Calculated properties

With r2SCAN+rVV10 on r2SCAN geometries, we obtain for an Au-atom interstitial in amorphous SiCN:H film material with hydrogen concentration of 39 at.% (charge state q = +3, electron chemical potential at midgap, average over the cells' most stable sites) (remark: not checked against measurements; the glass is a bond-switching model; charge or spin leaves the guest in some cells) a solution energy with bulk gold as the reference state of 7.24 eV and a solution energy with a gas-phase Au atom as reference of 3.42 eV.
Calculations on a Pd dopant on a Ta site (Pd_{Ta}) in TaC (space group Fm-3m) (Δμi ≤ 0 and vacancy E_f ≥ 0 as the only bounds on the rich limits, no limits from other compounds) with r2SCAN (remark: not checked against measurements) yield a solution energy of Pd under Ta-rich conditions, relative to bulk Pd of 3.84 eV and a solution energy of Pd under C-rich conditions, relative to bulk Pd of 3.21 eV.
With DD-PBE0 on r2SCAN geometries, we obtain for rhodium interstitial in amorphous LaAlO3 (charge state q = +1, electron chemical potential at midgap, average over the cells' most stable sites) (remark: not checked against measurements; a learned potential made the glass) a solution energy with a gas-phase Rh atom as reference of -3.08 eV.
With RPBE on rescaled r2SCAN geometries, we obtain for P in an interstitial position (P_{i}) in Ni2Al3 (space group P-3m1) (preferred site, P chemical potential from P2(g)) (remark: not checked against measurements) a heat of solution without zero-point correction of 0.29 eV and a heat of solution with the ZPE correction calculated in r2SCAN of 0.31 eV.
Calculations on a Zr dopant on a Si site (Zr_{Si}) in Ni3Si (space group Pm-3m) with RPBE on r2SCAN geometries (remark: not checked against measurements) yield a solution energy of Zr relative to bulk Zr and bulk Si of 0.65 eV.
Calculations on a vanadium dopant on an Ir site in IrSi (space group Pnma) (Δμi ≤ 0 and vacancy E_f ≥ 0 as the only bounds on the rich limits, no limits from other compounds) with r2SCAN (remark: not checked against measurements) yield a solution energy of V under Ir-rich conditions, relative to bulk V of 0.62 eV and a solution energy of V under Si-rich conditions, relative to bulk V of -0.85 eV.
Calculations on Rh on Si's site in Mo3Si (space group Pm-3n) with optB86b-vdW on r2SCAN geometries (remark: not checked against measurements) yield a solution energy of Rh relative to bulk Rh and bulk Si of 1.19 eV.
With optB86b-vdW on r2SCAN geometries, we obtain for a Na dopant on an Au site (Na_{Au}) in AuAl2 (space group Fm-3m) (Δμi ≤ 0 and vacancy E_f ≥ 0 as the only bounds on the rich limits, no limits from other compounds) (remark: not checked against measurements) a solution energy of Na under Au-rich conditions, relative to bulk Na of 4.23 eV and a solution energy of Na under Al-rich conditions, relative to bulk Na of 2.91 eV.
Calculations on F trapped at a vacancy of Si in Ti5Si3 (space group P63/mcm) (F next to 3 Ti, including the vacancy's formation, F taken from HF with release of H2, removed Si referred to the pure element) with RPBE on rescaled r2SCAN geometries (remark: not checked against measurements) yield a heat of solution without zero-point correction of 2.76 eV and a heat of solution with the ZPE correction calculated in r2SCAN of 2.69 eV.
Calculations on a Bi dopant on a Ni site (Bi_{Ni}) in Ni2Si (space group Pnma) (most stable of the symmetry-inequivalent sites) with PBEsol on r2SCAN geometries (remark: not checked against measurements) yield a solution energy of Bi relative to bulk Bi and bulk Ni of 5.53 eV.
Calculations on an extra Ti atom in amorphous AlN (charge +3, Fermi level at mid-gap, mean over cells' lowest sites) with HSE06 on r2SCAN geometries (remark: not checked against measurements; a learned potential made the glass; charge or spin leaves the guest in some cells) yield a solution energy with a gas-phase Ti atom as reference of -3.93 eV.
Calculations on one H2O molecule in borosilicate glass (BSG) with 4 B atoms per 15 Si atoms (Si30B8O72 cell) (most favorable site in one cell, center to nearest glass atom 2.04 Å before insertion, shortest contact after insertion 1.63 Å for O–B) with rev-vdW-DF2 on r2SCAN+rVV10 geometries (remark: not checked against measurements; the glass is a bond-switching model) yield an insertion energy (from the gas phase, negative when bound) of -0.78 eV.